Computed values

Within r2SCAN+rVV10, the reaction Ge-Se + HF → Ge-F + H-Se of one molecule with one Ge-Se bond in a-GeSe (at one 2.37 Å bond picked for a low transition state, with the attacked Ge bonded to 2 Se and 2 Ge, and the leaving Se to 2 Ge at an angle of 113° to the bond, in the product) (remark: a learned potential made the glass; the attacked bond doesn't fully break) is found to have a distance between the attacked Ge and the leaving Se of 2.51 angstrom, an internuclear distance r between the attacked germanium and the fluorine of the attacking molecule of 1.91 angstrom, a F(molecule)–H(transferred) distance of 2.68 angstrom and a Se···H distance (leaving atom to transferred atom) of 1.48 angstrom.